Formula & System & Theory & Remark & Result \\
\hline
interstitial Cl in amorphous In-Ga-Zn oxide (In:Ga:Zn = 1:3:6) & mean over sites & HSE06 + transition-state theory with r2SCAN prefactors & a learned potential made the glass; not checked against measurements; a lower hop is often missed; one hop doesn't show how mobile it is & log10 of the Cl hopping rate in s⁻¹ over the lowest barrier, charge state -1, at 100 °C -5.4; log10 of the Cl hopping rate in s⁻¹ over the lowest barrier, charge state -1, at 250 °C -0.2; log10 of the Cl hopping rate in s⁻¹ over the lowest barrier, charge state -1, at 400 °C 2.7 \\
interstitial H in amorphous In-Hf-Zn oxide (In:Hf:Zn = 3:1:2) & mean over sites & HISS + transition-state theory with r2SCAN prefactors & a learned potential made the glass; not checked against measurements; in r2SCAN it would probably ionise first at some sites & order of magnitude (log10) of the per-second rate of the lowest-barrier H hop among the metals at 100 °C, charge state -1 -0.3; order of magnitude (log10) of the per-second rate of the lowest-barrier H hop among the metals at 250 °C, charge state -1 3.5; order of magnitude (log10) of the per-second rate of the lowest-barrier H hop among the metals at 400 °C, charge state -1 5.6 \\
H interstitial in amorphous In-Sn-Zn-O (In:Sn:Zn = 4:1:1) & averaged across sites & HSE06 + transition-state theory with r2SCAN prefactors & a learned potential made the glass; not checked against measurements; in r2SCAN it would probably ionise first at some sites; a larger cell would probably lower r2SCAN's barrier at some sites & order of magnitude (log10) of the per-second rate of the lowest-barrier H hop among the metals at 100 °C, charge state -1 3.4; order of magnitude (log10) of the per-second rate of the lowest-barrier H hop among the metals at 250 °C, charge state -1 6.2; order of magnitude (log10) of the per-second rate of the lowest-barrier H hop among the metals at 400 °C, charge state -1 7.8 \\
interstitial O in amorphous In-Zn oxide (In:Zn = 1:1) & mean over sites & DD-PBE0 + transition-state theory with r2SCAN prefactors & a learned potential made the glass; not checked against measurements; it may sooner change its charge at most sites; a lower hop is often missed & log10 of the excess oxide-ion jump frequency per second via the lowest-barrier path, q = -2, at 100 °C 2.6; log10 of the excess oxide-ion jump frequency per second via the lowest-barrier path, q = -2, at 250 °C 5.6; log10 of the excess oxide-ion jump frequency per second via the lowest-barrier path, q = -2, at 400 °C 7.2 \\
interstitial H$_2$ in amorphous In-Ga-O (In:Ga = 1:2) & averaged over sites bordering voids & DD-PBE0 + transition-state theory with r2SCAN prefactors & a learned potential made the glass; not checked against measurements & log₁₀(k/s⁻¹) of the lowest-barrier H$_2$ migration hop at 100 °C, q = 0 -0.2; log₁₀(k/s⁻¹) of the lowest-barrier H$_2$ migration hop at 250 °C, q = 0 3.3; log₁₀(k/s⁻¹) of the lowest-barrier H$_2$ migration hop at 400 °C, q = 0 5.3 \\
interstitial H in amorphous In-Si oxide (In:Si = 5:1) & mean over sites & HSE06 (relaxed in HSE06) + transition-state theory with r2SCAN prefactors & a learned potential made the glass; not checked against measurements; in r2SCAN it would probably ionise first at some sites & order of magnitude (log10) of the per-second rate of the lowest-barrier H hop among the metals at 100 °C, charge state -1 2.5; order of magnitude (log10) of the per-second rate of the lowest-barrier H hop among the metals at 250 °C, charge state -1 5.5; order of magnitude (log10) of the per-second rate of the lowest-barrier H hop among the metals at 400 °C, charge state -1 7.1 \\
interstitial O in amorphous In2O3 & mean over sites & HISS + transition-state theory with r2SCAN prefactors & a learned potential made the glass; not checked against measurements; it may sooner change its charge at most sites; a lower hop is often missed; leaves out hops that are too fast for the theory, which lowers the mean & log10 of the excess oxide-ion jump frequency per second via the lowest-barrier path, q = -2, at 100 °C -0.4; log10 of the excess oxide-ion jump frequency per second via the lowest-barrier path, q = -2, at 250 °C 3.5; log10 of the excess oxide-ion jump frequency per second via the lowest-barrier path, q = -2, at 400 °C 5.6 \\
O vacancy in low-density a-InGaZnO$_4$ (density 4.75 g/cm³) & averaged across sites & r2SCAN + transition-state theory & a learned potential made the glass; not checked against measurements & log10 k$_{hop}$(100 °C) in s⁻¹, minimum-E$_m$ vacancy jump, vacancy charge +2 3.1; log10 k$_{hop}$(250 °C) in s⁻¹, minimum-E$_m$ vacancy jump, vacancy charge +2 5.9; log10 k$_{hop}$(400 °C) in s⁻¹, minimum-E$_m$ vacancy jump, vacancy charge +2 7.4 \\